First-principles data

1. YbAuIn2 (Cmcm): r²SCAN formation energy from the elements -0.6 eV/atom
2. orthorhombic InZnTlF6 (No. 74): r²SCAN formation energy from the elements -2.5 eV/atom
3. monoclinic C10H19N2O4P (No. 4): r2SCAN+rVV10 formation energy from the elements -0.4 eV/atom
4. SrPd2As (Pnma): r²SCAN formation energy from the elements -0.8 eV/atom